DFT results

[HISS] O-site N near the a-Al2O3/a-InGaZn4O7 interface, d = 2.3 Å from interface 1 into a-Al2O3, local coordination 4 × Al (remark: one site in one model; the same calculation in HSE06 missed its lab check): (0/-1) charge transition level above the VBM of amorphous InGaZn4O7 = 2.32 eV
[DFT-r2SCAN] extra O atom at an interstitial site near the amorphous HfO2/amorphous InGaZn4O7 interface, depth of 0.5 Å in amorphous InGaZn4O7 from interface 1, 2 O neighbor(s) in charge state +2, 2 Hf and 1 Zn neighbor(s) in charge state -2 (remark: one site in one model; a metastable level in HSE06; the glass itself may hold the carrier; its depth differs with its charge; the same calculation in HSE06 missed its lab check): (+2/+1) charge transition level above the VBM of amorphous InGaZn4O7 = 0.52 eV